DFT results

C in Fd-3m, N on C's site next to interstitial H, net spin 1 μB at charge +1 and 0 μB at charge 0; DD-r2SCAN + one-dimensional multiphonon theory with HSE06 coupling (remark: such values missed their lab check badly, and real capture can be far faster); direct multiphonon capture cross-section at 300 K (hole capture at charge 0) 1.7e-16 cm²